Computed values

| Compound | Symmetry | System | Theory | Remark | Net spin moment of the cell [μB] | Largest spin moment on one atom [μB] |
|---|---|---|---|---|---|---|
| CaMnF4 (calcium manganese fluoride) | I4/mcm, No. 140 | indium at the calcium position, site fraction 1/4 | DFT (r2SCAN) | - | 19 | 4.197 |
| boron arsenide (BAs) | - | germanium at the arsenic position in a sheet, site fraction 1/16 | DFT (r2SCAN) | doubtful | 0.500 | 0.030 |
| hafnium titanate (HfTiO4) | C2/m, No. 12 | neutral hafnium vacancy, 36 atoms per supercell | DFT (PBE) | doubtful: the moment doesn't fit the electron count, so bands are partly filled on this k-mesh | 2.296 | 0.854 |
| CdHgSSe | R3m, No. 160 | arsenic at the selenium position, site fraction 1/7 | DFT (PBEsol) | doubtful | 0.499 | 0.092 |
| Al7P6As | Cm, No. 8 | neutral aluminum vacancy (site 3 of 7), 42 atoms per supercell | WC | doubtful | 0.500 | 0.056 |
| BaSr2Ti3O9 (barium strontium titanium oxide) | P-3m1, No. 164 | vanadium at the titanium position (site 2 of 2), site fraction 1/6 | hybrid DFT (HSE06) | doubtful | 1 | 0.745 |
| zinc-blende GaAs | F-43m | Fe substituting for Ga, 1 in 16 | DFT (PBE) | doubtful: the moment doesn't fit the electron count, so bands are partly filled on this k-mesh | 3.889 | 2.945 |
| zirconium diselenide (ZrSe2) | P21/c, No. 14 | niobium at the zirconium position, 25% Nb doping | r2SCANh | - | 1 | 0.904 |
| MgCd2Se3 (magnesium cadmium selenide) | P3m1, No. 156 | phosphorus at the selenium position (next to 4 Cd), site fraction 1/12 | WC | doubtful: the moment doesn't fit the electron count, so bands are partly filled on this k-mesh | 0.550 | 0.095 |
| SnSi3 (tin silicide) | R3m, No. 160 | phosphorus at the silicon position (next to 3 Si and 1 Sn), +3% biaxial strain in the (0001) plane (cubic {111}), 1 in 21 substituted | PBE0 | doubtful | 0.249 | 0.010 |
| Bi2O2S | I4/mmm | P substituting for O, 1 in 10 | WC | doubtful | 0.019 | 0.006 |
| Na2Be2O3 (sodium beryllium oxide) | P21/c, No. 14 | mercury at the sodium position, site fraction 1/8 | r2SCAN+rVV10 | - | 0.999 | 0.163 |
| PbCaTi2O6 (lead calcium titanium oxide) | Pmm2, No. 25 | fluorine at the oxygen position (site 2 of 4), 16.7% F doping | DFT (r2SCAN) | doubtful | 1 | 0.515 |
| MoSSe | P63mc | Bi substituting for S, 1 in 8 | PBE+D3(BJ) | doubtful: the moment doesn't fit the electron count, so bands are partly filled on this k-mesh | 0.849 | 0.125 |
| Sn2Si3GeN8 | Pm, No. 6 | antimony at the tin position (site 1 of 2), site fraction 1/4 | DFT (r2SCAN) | - | 1 | 0.226 |
| magnesium cyanamide (MgCN2) | R-3m, No. 166 | neutral magnesium vacancy, 32 atoms per supercell | DFT (PBEsol) | doubtful: the moment doesn't fit the electron count, so bands are partly filled on this k-mesh | 1.435 | 0.094 |